crystal  space group  case  theory  remark  result
γ-Nb₅Si₃  -  selenium in an interstitial position (Seᵢ)  r2SCAN  -  binding energy Eb of one inserted Se atom 1.22 eV; relaxation volume of one Se interstitial 14.8 Å3; change in total magnetic moment of the cell on adding one Se atom 0.00 μB
La5RhGa2  Pbam  interstitial Se  r2SCAN  with the framework broken  binding energy Eb of one inserted Se atom 2.86 eV
palladium silver telluride Pd₆Ag₃Te  P2₁/m, no. 11  selenium in an interstitial position (Seᵢ)  r2SCAN  with the framework broken  binding energy Eb of one inserted Se atom -1.17 eV
Zr3GaO  Cmcm  interstitial Se  r2SCAN  with the framework broken  binding energy Eb of one inserted Se atom -2.25 eV
NaGaO2  Pbca  interstitial Se  r2SCAN  -  binding energy Eb of one inserted Se atom -2.60 eV; relaxation volume of one Se interstitial 18.2 Å3; change in total magnetic moment of the cell on adding one Se atom 0.00 μB
thortveitite-type Sc2Ge2O7  C2/m  interstitial Se  r2SCAN  with the framework broken  binding energy Eb of one inserted Se atom -3.71 eV
Hf₅CN₄  R3̄m, no. 166  selenium in an interstitial position (Seᵢ)  r2SCAN  with one C atom pushed out of its site, sensitive to the k-mesh, with the framework broken  binding energy Eb of one inserted Se atom -7.06 eV
TiSiO₄  F4̄3m, no. 216  selenium in an interstitial position (Seᵢ)  r2SCAN  -  binding energy Eb of one inserted Se atom -1.94 eV; relaxation volume of one Se interstitial -52.6 Å3; change in total magnetic moment of the cell on adding one Se atom 0.00 μB
hafnium titanium nitride Hf₂TiN₃  I4/mmm, no. 139  selenium in an interstitial position (Seᵢ)  r2SCAN  with the framework broken  binding energy Eb of one inserted Se atom -7.26 eV
Mn3CoSi4  R3  interstitial Se  r2SCAN  with one Si atom pushed out of its site, with the framework broken  binding energy Eb of one inserted Se atom -3.91 eV
palladium boride Pd₁₆B₃  C2/c, no. 15  selenium in an interstitial position (Seᵢ)  r2SCAN  -  binding energy Eb of one inserted Se atom -1.53 eV; relaxation volume of one Se interstitial 25.0 Å3; change in total magnetic moment of the cell on adding one Se atom 0.00 μB
yttrium tin telluride Y₅SnTe₅  C2/m, no. 12  selenium in an interstitial position (Seᵢ)  r2SCAN+rVV10  with one Te atom pushed out of its site, with the framework broken  binding energy Eb of one inserted Se atom 0.33 eV
yttrium silicide Y₅Si₃  P6₃/mcm, no. 193  selenium in an interstitial position (Seᵢ)  r2SCAN  -  binding energy Eb of one inserted Se atom 3.38 eV; relaxation volume of one Se interstitial 16.5 Å3; change in total magnetic moment of the cell on adding one Se atom 0.00 μB
DyPtBi  F-43m  interstitial Se  r2SCAN  4f moments left out  binding energy Eb of one inserted Se atom -1.41 eV; relaxation volume of one Se interstitial 21.6 Å3; change in total magnetic moment of the cell on adding one Se atom 0.00 μB